DFT results

With DFT-LDA, we obtain for InP (indium phosphide) a VRH shear modulus G of 34.40 GPa, an E_Hill of 88.99 GPa, an elastic stiffness constant C11 of 101.5 GPa, an elastic stiffness constant C12 of 56.96 GPa and an elastic stiffness constant C44 of 46.07 GPa. In experiments on it, the shear modulus is 33 GPa, the Young's modulus is 95 GPa (polycrystal), the C11 is 102.2 GPa (zinc blende, 300 K), the C12 is 57.6 GPa (cubic ZnS structure) and the C44 is 44.2 GPa (zinc blende, 300 K).
Calculations on cubic CsRbPtI6 in F-43m with GGA-PBEsol yield a VRH shear modulus G of 5.98 GPa, an E_Hill of 15.37 GPa, an elastic stiffness constant C11 of 17.06 GPa, an elastic stiffness constant C12 of 9.29 GPa and an elastic stiffness constant C44 of 7.99 GPa.
With MACE-MPA-0 (machine-learned potential), we obtain for rhombohedral Mg2Zn5O7 in R3m a VRH shear modulus G of 43.93 GPa, an E_Hill of 118.1 GPa, an elastic stiffness constant C11 of 203.2 GPa, an elastic stiffness constant C12 of 96.26 GPa, an elastic stiffness constant C13 of 79.84 GPa and an elastic stiffness constant C33 of 214.5 GPa.
Calculations on TaSi3C2Ge2 in Cm with MACE-MPA-0 (machine-learned potential) yield a VRH shear modulus G of 45.49 GPa, an E_Hill of 119.9 GPa, a Poisson's ratio (Voigt–Reuss–Hill average) of 0.318, a longitudinal wave speed cL in a polycrystal of 5.187 km s⁻¹, a transverse elastic wave velocity in the polycrystal of 2.682 km s⁻¹ and a θD from elastic constants of 368.6 K.
Calculations on La3TiAl2O9 in P4/mmm with MACE-MPA-0 (machine-learned potential) yield a VRH shear modulus G of 109.9 GPa, an E_Hill of 278.4 GPa, an elastic stiffness constant C11 of 337.9 GPa, an elastic stiffness constant C12 of 132.2 GPa, an elastic stiffness constant C13 of 136.8 GPa and an elastic stiffness constant C33 of 306.2 GPa.
Calculations on orthorhombic PbSiGe2 in Pmm2 with MACE-MPA-0 (machine-learned potential) yield a VRH shear modulus G of 19.51 GPa, an E_Hill of 51.68 GPa, a Poisson's ratio (Voigt–Reuss–Hill average) of 0.325, a longitudinal wave speed cL in a polycrystal of 3.550 km s⁻¹, a transverse elastic wave velocity in the polycrystal of 1.809 km s⁻¹ and a θD from elastic constants of 202.4 K.
Calculations on B1 magnesium sulfide with rev-vdW-DF2 yield a VRH shear modulus G of 55.65 GPa, an E_Hill of 134.7 GPa, a Poisson's ratio (Voigt–Reuss–Hill average) of 0.210, a longitudinal wave speed cL in a polycrystal of 7.540 km s⁻¹, a transverse elastic wave velocity in the polycrystal of 4.568 km s⁻¹ and a θD from elastic constants of 578.4 K.
Calculations on tetragonal Ti5Co11 in P4mm with PET-OMat-S (machine-learned potential) yield a VRH shear modulus G of 67.07 GPa, an E_Hill of 177.3 GPa, an elastic stiffness constant C11 of 211.9 GPa, an elastic stiffness constant C12 of 129.5 GPa, an elastic stiffness constant C13 of 149.4 GPa and an elastic stiffness constant C33 of 217.9 GPa.
With MACE-MPA-0 (machine-learned potential), we obtain for CdHg2Te3 in P3m1 a VRH shear modulus G of 13.53 GPa, an E_Hill of 36.05 GPa, an elastic stiffness constant C11 of 58.98 GPa, an elastic stiffness constant C12 of 27.18 GPa, an elastic stiffness constant C13 of 22.26 GPa and an elastic stiffness constant C33 of 61.33 GPa.
With MACE-MPA-0 (machine-learned potential), we obtain for orthorhombic TiWO5 in Pmn21 a VRH shear modulus G of 59.44 GPa and an E_Hill of 157.1 GPa.
With PET-MAD-S 1.6 (machine-learned potential), we obtain for In2AlN2As in Imm2 a VRH shear modulus G of 45.49 GPa, an E_Hill of 119.8 GPa, a Poisson's ratio (Voigt–Reuss–Hill average) of 0.317, a theoretical Vickers hardness (Hv, empirical model) of 6.869 GPa, a longitudinal wave speed cL in a polycrystal of 5.428 km s⁻¹ and a transverse elastic wave velocity in the polycrystal of 2.809 km s⁻¹.
Calculations on orthorhombic W2Ti2Si3Ge in Pmm2 with PET-OMat-S (machine-learned potential) yield a VRH shear modulus G of 73.05 GPa and an E_Hill of 191.3 GPa.
With PET-MAD-S 1.6 (machine-learned potential), we obtain for rhombohedral Hf2Ta3C5 in R-3m a VRH shear modulus G of 155.3 GPa, an E_Hill of 385.0 GPa, an elastic stiffness constant C11 of 453.2 GPa, an elastic stiffness constant C12 of 133.8 GPa, an elastic stiffness constant C13 of 166.6 GPa and an elastic stiffness constant C33 of 376.0 GPa.
Calculations on Fe2Co2Pd in R3m with EAM (force field) yield a VRH shear modulus G of 49.02 GPa, an E_Hill of 132.6 GPa, an elastic stiffness constant C11 of 242.7 GPa, an elastic stiffness constant C12 of 114.5 GPa, an elastic stiffness constant C13 of 91.47 GPa and an elastic stiffness constant C33 of 263.5 GPa.
Calculations on monoclinic In4AlBPAs5 in Cm with PET-MAD-S 1.6 (machine-learned potential) yield a VRH shear modulus G of 32.78 GPa, an E_Hill of 84.25 GPa, a Poisson's ratio (Voigt–Reuss–Hill average) of 0.285, a theoretical Vickers hardness (Hv, empirical model) of 4.949 GPa, a longitudinal wave speed cL in a polycrystal of 4.591 km s⁻¹ and a transverse elastic wave velocity in the polycrystal of 2.517 km s⁻¹.
With MACE-MPA-0 (machine-learned potential), we obtain for monoclinic BeHgZn2Te4 in Pm a VRH shear modulus G of 20.48 GPa, an E_Hill of 53.65 GPa, a Poisson's ratio (Voigt–Reuss–Hill average) of 0.310, a longitudinal wave speed cL in a polycrystal of 3.528 km s⁻¹, a transverse elastic wave velocity in the polycrystal of 1.853 km s⁻¹ and a θD from elastic constants of 199.4 K.
With PET-OMat-S (machine-learned potential), we obtain for Sc4Y3N7 in Cm a VRH shear modulus G of 129.3 GPa and an E_Hill of 309.6 GPa.
With SevenNet-0 (machine-learned potential), we obtain for trigonal InScN2 in P3m1 a VRH shear modulus G of 43.26 GPa, an E_Hill of 117.3 GPa, an elastic stiffness constant C11 of 210.5 GPa, an elastic stiffness constant C12 of 117.7 GPa, an elastic stiffness constant C13 of 103.5 GPa and an elastic stiffness constant C33 of 163.0 GPa.
With r²SCAN, we obtain for trigonal GeSi2 in P3m1 (on the lattice of SnSi2) a VRH shear modulus G of 51.90 GPa, an E_Hill of 106.2 GPa, an elastic stiffness constant C11 of 110.1 GPa, an elastic stiffness constant C12 of 3.61 GPa and an elastic stiffness constant C13 of -1.62 GPa.
With SevenNet-l3i5 (machine-learned potential), we obtain for tetragonal Ce2TiAlO6 in P4/mmm a VRH shear modulus G of 93.03 GPa, an E_Hill of 238.9 GPa, an elastic stiffness constant C11 of 316.6 GPa, an elastic stiffness constant C12 of 123.7 GPa, an elastic stiffness constant C13 of 119.2 GPa and an elastic stiffness constant C33 of 302.3 GPa.
With MACE-MPA-0 (machine-learned potential), we obtain for tetragonal FePtPd6 in P4/mmm a VRH shear modulus G of 66.96 GPa, an E_Hill of 178.2 GPa, an elastic stiffness constant C11 of 224.7 GPa, an elastic stiffness constant C12 of 153.8 GPa, an elastic stiffness constant C13 of 148.4 GPa and an elastic stiffness constant C33 of 229.6 GPa.
With PET-OMat-S (machine-learned potential), we obtain for cubic Mg3PH3 in Pm-3m a VRH shear modulus G of 37.55 GPa, an E_Hill of 91.05 GPa, an elastic stiffness constant C11 of 111.5 GPa, an elastic stiffness constant C12 of 23.42 GPa and an elastic stiffness constant C44 of 33.75 GPa.
With MACE-MPA-0 (machine-learned potential), we obtain for tetragonal Fe2RuPd in P4/mmm (remark: not the ground state) a VRH shear modulus G of 79.08 GPa, an E_Hill of 202.7 GPa, an elastic stiffness constant C11 of 276.6 GPa, an elastic stiffness constant C12 of 39.20 GPa, an elastic stiffness constant C13 of 131.2 GPa and an elastic stiffness constant C33 of 249.0 GPa.
With PBE+D3(BJ), we obtain for CdTe (cadmium telluride) a VRH shear modulus G of 12.48 GPa, an E_Hill of 33.92 GPa, an elastic stiffness constant C11 of 49.97 GPa, an elastic stiffness constant C12 of 35.36 GPa and an elastic stiffness constant C44 of 17.86 GPa. In experiments on it, the shear modulus is 14.2 GPa, the Young's modulus is 37 GPa (zincblende), the C11 is 53.3 GPa (cubic, single crystal, 300 K, ultrasonic or resonance frequency), the C12 is 36.81 GPa (zincblende, 298 K) and the C44 is 19.94 GPa (zincblende, 298 K).